{"formula": "rhombohedral ordered Sr2PBr0.5I0.5", "sg": "R-3m, rhombohedral", "xc": "r²SCAN", "static k value": 10.8}
{"formula": "orthorhombic ordered In0.4Al0.4Ga0.2Sb0.8As0.2", "sg": "Imm2, orthorhombic", "xc": "r²SCAN", "E_f [eV/atom]": -0.26}
{"formula": "rhombohedral ordered Ge0.1Sn0.9", "sg": "R3m, rhombohedral", "xc": "PET-OMat-S (machine-learned potential)", "single-crystal elastic constant C44 [GPa]": 17.58, "polycrystalline Poisson's ratio ν (Hill average)": 0.271, "empirical Vickers hardness estimate [GPa]": 2.969, "longitudinal sound velocity vl (polycrystalline) [km s⁻¹]": 3.424, "polycrystalline shear wave velocity [km s⁻¹]": 1.920, "Debye temperature ΘD from the average sound velocity [K]": 193.5}
{"formula": "monoclinic TaTi3Si4", "sg": "Pm, monoclinic", "xc": "WC", "E_f [eV/atom]": -0.77}
{"formula": "monoclinic SrSbS2Cl", "sg": "C2/m, monoclinic", "xc": "WC", "remark": "doubtful: it includes the strain energy of another functional's geometry", "E_f [eV/atom]": -1.29}
{"formula": "trigonal BaCd2O3", "sg": "P-3m1, trigonal", "xc": "RPA@r2SCAN", "E_f [eV/atom]": -1.69}
{"formula": "Ni2Cu", "sg": "P-3m1", "xc": "HISS", "remark": "doubtful", "average volume per atom [Å³ per atom]": 11.7}
{"formula": "cubic ZrPdNiGa", "sg": "F-43m, cubic", "xc": "SevenNet-0 (machine-learned potential)", "wavenumber of the lowest-lying optical phonon at the Brillouin zone centre (negative if imaginary) [1/cm]": 54.99}